DFT results

Calculations on the model's 2 Zr atoms bonded to five O and one W in the orthorhombic Hf0.5Zr0.5O2 in a stack of orthorhombic Hf$_{0.5}$Zr$_{0.5}$O$_2$ capacitor with W(001) electrodes with PBEsol on r2SCAN geometries (remark: atoms' shifts narrowly missed their lab check; one small model of the interface; the shift's zero is unsure by a few tenths of an eV) yield a mean initial-state Zr 3d binding-energy shift (relative to the mean line 3 to 5.5 Å from the metal in the orthorhombic Hf0.5Zr0.5O2) of -0.47 eV, a lowest initial-state Zr 3d binding-energy shift (relative to the mean line 3 to 5.5 Å from the metal in the orthorhombic Hf0.5Zr0.5O2) of -0.70 eV and a highest initial-state Zr 3d binding-energy shift (relative to the mean line 3 to 5.5 Å from the metal in the orthorhombic Hf0.5Zr0.5O2) of -0.24 eV.